Computed values

| formula | space group | theory | remark | result |
|---|---|---|---|---|
| zincblende gallium(III) phosphide | F-43m, cubic | r²SCAN with HSE06 band edges | - | p type limit above valence band -0.82 eV; n type limit below conduction band -0.14 eV |
| olivine magnesium orthogermanate | - | r²SCAN with HSE06 band edges | only lower bounds | p type limit above valence band 1.70 eV; n type limit below conduction band 0.45 eV |
| Ca3Si8P14 | P21/c | r²SCAN with HSE06 band edges | - | p type limit above valence band 0.23 eV; n type limit below conduction band 0.04 eV |
| silver zinc phosphate | P2_1, monoclinic | r²SCAN with HSE06 band edges | only lower bounds | p type limit above valence band 1.00 eV; n type limit below conduction band 1.64 eV |
| Sr2(CN2)Cl2 | C2/m, monoclinic | r²SCAN with HSE06 band edges | only lower bounds | p type limit above valence band 2.05 eV; n type limit below conduction band 0.34 eV |
| Cu3P4S3Br3 | Pnma | r²SCAN with HSE06 band edges | - | p type limit above valence band -0.35 eV; n type limit below conduction band 1.49 eV |
| barium titanium oxide | C222_1, orthorhombic | r²SCAN with HSE06 band edges | only lower bounds | p type limit above valence band 1.34 eV; n type limit below conduction band -0.60 eV |
| TmAcWO6 | P312 | r²SCAN with HSE06 band edges | - | p type limit above valence band 1.77 eV |
| SrGa2As2 | P2/m | r²SCAN with HSE06 band edges | - | p type limit above valence band -1.16 eV; n type limit below conduction band 0.06 eV |
| B2AsP | P-4m2, tetragonal | r²SCAN with HSE06 band edges | - | p type limit above valence band -1.02 eV; n type limit below conduction band -0.34 eV |
| Mg2NbN3 | C2/c, monoclinic | r²SCAN with HSE06 band edges | - | p type limit above valence band 0.77 eV; n type limit below conduction band 0.01 eV |
| tetragonal platinum monosulfide | - | r²SCAN with HSE06 band edges | - | p type limit above valence band -1.06 eV; n type limit below conduction band -0.29 eV |
| caesium oxalate | P2_1/c, monoclinic | r²SCAN with HSE06 band edges | only lower bounds | p type limit above valence band 1.51 eV; n type limit below conduction band 2.55 eV |
| half-Heusler YNiSb | - | r²SCAN with HSE06 band edges | - | p type limit above valence band -0.97 eV; n type limit below conduction band -0.96 eV |
| Ruddlesden–Popper Ba3Sn2O7 | - | r²SCAN with HSE06 band edges | - | p type limit above valence band 0.93 eV; n type limit below conduction band -0.66 eV |
| CuHg2AlS4 | I-4, tetragonal | r²SCAN with HSE06 band edges | - | p type limit above valence band 0.33 eV; n type limit below conduction band 0.10 eV |
| delafossite copper scandium oxide | R-3m, rhombohedral | r²SCAN with HSE06 band edges | - | p type limit above valence band -0.43 eV; n type limit below conduction band 1.76 eV |
| IGZO | Cmcm, orthorhombic | r²SCAN with HSE06 band edges | - | p type limit above valence band 1.41 eV; n type limit below conduction band -0.74 eV |
| KNdS2 | R-3m, rhombohedral | r²SCAN+rVV10 with HSE06 band edges | - | p type limit above valence band 0.60 eV; n type limit below conduction band -0.45 eV |
| boron nitride | F-43m, cubic | r²SCAN with HSE06 band edges | - | p type limit above valence band -0.36 eV; n type limit below conduction band 0.08 eV |
| alpha-SnSe | Pnma | r²SCAN+rVV10 with HSE06 band edges | - | p type limit above valence band -0.48 eV; n type limit below conduction band -0.09 eV |
| ordered Mg0.5Cd0.5Se | R3m, rhombohedral | r²SCAN+rVV10 with HSE06 band edges | - | p type limit above valence band 0.03 eV; n type limit below conduction band -0.52 eV |
| ordered Mg0.5Cd0.5Te | P3m1, trigonal | r²SCAN+rVV10 with HSE06 band edges | - | p type limit above valence band -0.09 eV; n type limit below conduction band -0.03 eV |
| Y2OS2 | P2_1/c, monoclinic | r²SCAN with HSE06 band edges | - | p type limit above valence band 0.18 eV; n type limit below conduction band -0.15 eV |
| RbDyS2 | R-3m, rhombohedral | r²SCAN+rVV10 with HSE06 band edges | - | p type limit above valence band -0.15 eV; n type limit below conduction band -0.93 eV |
| Cu2CdGeTe3S | Cm, monoclinic | r²SCAN+rVV10 with HSE06 band edges | - | p type limit above valence band -0.14 eV; n type limit below conduction band 0.30 eV |
| SrMgZnF6 | P-31c, trigonal | r²SCAN with HSE06 band edges | only lower bounds | p type limit above valence band 0.03 eV; n type limit below conduction band 1.51 eV |
| NaTa3O8 | Ibam, orthorhombic | r²SCAN with HSE06 band edges | - | p type limit above valence band 1.69 eV; n type limit below conduction band 0.14 eV |
| Lu3B5O12 | Pmna, orthorhombic | r²SCAN with HSE06 band edges | - | p type limit above valence band 1.16 eV; n type limit below conduction band 2.04 eV |
| stannite Ag2CdGeSe4 | I-42m | r²SCAN+rVV10 with HSE06 band edges | - | p type limit above valence band 0.17 eV; n type limit below conduction band 0.10 eV |